First-principles data

compound  symmetry  system  functional  remark  result
Co1 Fe4 In2  R-3m  +1.5% uniaxial deformation along [0001]  DFT (PBEsol)  -  DOS within ~0.2 eV of E_F 0.664 states/eV per atom; spin polarisation near the Fermi level -17.97 %; maximum atom-resolved spin moment 2.429 μB; strain energy 1.863 meV per atom; axial stress under uniaxial loading (tensile positive) 2.903 GPa
Br1 Cl2 Li2 Rb1  Immm  +1.6% uniaxial deformation along [010]  N12-SX  doubtful  reciprocal of the direction-averaged inverse hole effective mass 1.514 mₑ
Cu2 Hg1 S2 Se1 Si1 Te1  Cm  +3% uniaxial deformation along [001], cell otherwise fixed  r2SCAN+D3(BJ)+SOC  -  calculated band gap 0.46 eV
F4 Si1  C2/c  -  r2SCAN meta-GGA  -  calculated band gap 8.92 eV
C1 Co1 Cr1 Fe1 Y1  Pmmm  (001) biaxial strain, ε = -3%  DFT (PBEsol)  -  a 3.771 Å; b lattice parameter 3.775 Å; unit-cell edge length c 4.034 Å; density 7.741 g cm⁻³; mean nearest-neighbor separation 2.069 Å; shortest C–neighbor distance in the first coordination shell 1.885 Å
CsRbSnF6  P312  -  DFT (PBEsol)  -  mean atomic volume 23.3 Å³ per atom
Au1 Ga2 Ta1  P4/mmm  -  DFT (PBEsol)  -  bulk modulus B 164 GPa
Pd2Zn3  P-3m1  -  DFT (PBEsol)  -  DOS within ~0.2 eV of E_F 0.371 states/eV per atom